Computed values

At the HSE06-D3(BJ)//r²SCAN+rVV10 level, the reaction Hf* + F* + CH4(g) → Hf(CH3)* + HF(g) at the added Hf atom (originally bonded to 6 F) on (100) surface of HfF4 with one extra HfF4 unit (simulation cell with a 1.52 nm² cross-section parallel to the surface) (remark: not checked against measurements) shows a reaction energy of the ligand's uptake of 2.21 eV.

At the RPBE//r²SCAN+rVV10 level, the reaction Al(CH3COO)2* + CH3COOH(g) → Al(CH3COO)3* + H* (on O) at a top Al atom (originally bonded to 3 O) on clean (0001)-oriented α-Al2O3 slab (simulation cell with a 1.37 nm² cross-section parallel to the surface) (remark: not checked against measurements; a state may be metastable) shows a reaction energy of the ligand's uptake of -1.60 eV.

At the RPBE//r²SCAN+rVV10 level, the reaction Hf* + Cl* + HNMe2(g) → Hf(NMe2)* + HCl(g) at a top Hf atom (originally bonded to 4 O and 3 Cl) on chlorinated m-HfO2(-111) with 9.2 Cl/nm² (simulation cell with a 1.31 nm² cross-section parallel to the surface) (remark: not checked against measurements; includes the strain of a crowded layer; may include a rearrangement of the surface) shows a reaction energy of the ligand's uptake of -1.10 eV.

At the r²SCAN+rVV10 level, the reaction Ga(NMe2)2* + F* + HNMe2(g) → Ga(NMe2)3* + HF(g) at a top Ga atom (originally bonded to 3 F and 2 O) on F-terminated β-Ga2O3(010) (11.6 F/nm²) (simulation cell with a 1.37 nm² cross-section parallel to the surface) (remark: not checked against measurements; a state may be metastable; the surface is metastable, as it has a lower form) shows a reaction energy of the ligand's uptake of 0.97 eV.

According to ωB97M-V//r²SCAN+rVV10, the reaction In(hfac)* + F* + Hhfac(g) → In(hfac)2* + HF(g) at a top In atom (originally bonded to 6 F) on InF3 (01-12) (simulation cell with a 1.17 nm² cross-section parallel to the surface) (remark: not checked against measurements; a state may be metastable; crowded by its periodic images) has a reaction energy of the ligand's uptake of 0.37 eV.

According to rev-vdW-DF2//r²SCAN+rVV10, the reaction Zn* + F* + NH3(g) → Zn(NH2)* + HF(g) at a top Zn atom (originally bonded to 4 F and 1 O) on fluorinated (10-10)-oriented wurtzite ZnO, fluorine areal density 11.9×10¹⁴ cm⁻² (simulation cell with a 1.34 nm² cross-section parallel to the surface) (remark: not checked against measurements; the surface is metastable, as it has a lower form) has a reaction energy of the ligand's uptake of -0.13 eV.

According to RPBE//r²SCAN+rVV10, the reaction ZnCl* + F* + SiCl4(g) → ZnCl2* + SiFCl3(g) at the added Zn atom (originally bonded to 5 F) on (110) surface of ZnF2 with one extra ZnF2 unit (simulation cell with a 1.65 nm² cross-section parallel to the surface) (remark: not checked against measurements) has a reaction energy of the ligand's uptake of -0.68 eV.

According to rev-vdW-DF2//r²SCAN+rVV10, the reaction Co(CH3)* + Cl* + CH4(g) → Co(CH3)2* + HCl(g) at the added Co atom (originally bonded to 4 Cl) on (10-14) surface of CoCl2 with one extra CoCl2 unit (simulation cell with a 1.49 nm² cross-section parallel to the surface) (remark: not checked against measurements; another spin state is close in energy; its electronic state is in doubt) has a reaction energy of the ligand's uptake of 0.86 eV.